- Ag2HgSiSe2Te2 [Cm], Cm order with 58% unlike pairs: PET-MAD-S 1.6 (machine-learned potential) shear sound speed (polycrystalline) 1.475 km s⁻¹, Debye characteristic temperature from elastic data 161.6 K
- hcp nickel [P63/mmc]: r²SCAN shear sound speed (polycrystalline) 3.115 km s⁻¹, Debye characteristic temperature from elastic data 472.9 K; vs experiment: Ni (Fm-3m): transverse speed of sound 3 km/s (isotropic); Ni (fcc, Fm-3m): Debye temperature 375 K (mean value)
- Ag2CoNiAl4 [P4mm]: PBEsol shear sound speed (polycrystalline) 2.751 km s⁻¹, Debye characteristic temperature from elastic data 383.8 K
- Ag5Cu2Au [Amm2]: MACE-MPA-0 (machine-learned potential) shear sound speed (polycrystalline) 1.542 km s⁻¹, Debye characteristic temperature from elastic data 202.8 K
- Sc2FeZn4Ge2 [I4/mmm], on the lattice of Sc2FeAl4Ge2: r²SCAN shear sound speed (polycrystalline) 2.818 km s⁻¹, Debye characteristic temperature from elastic data 363.8 K
- CsRbIrCl4Br2 [I-4m2]: PBEsol shear sound speed (polycrystalline) 1.178 km s⁻¹, Debye characteristic temperature from elastic data 127.3 K
- ZrPt5Co2 [I4/mmm]: r²SCAN shear sound speed (polycrystalline) 2.319 km s⁻¹, Debye characteristic temperature from elastic data 314.6 K
- ordered Ta0.5Nb0.5Mo [Pmmm]: PBEsol shear sound speed (polycrystalline) 2.612 km s⁻¹, Debye characteristic temperature from elastic data 344.6 K